compound; space group; theory; theoretical density [g cm⁻³]; formation energy with respect to competing phases [meV per atom]
Mn3CrO8; C2/m; r2SCAN+U; 5.14; 10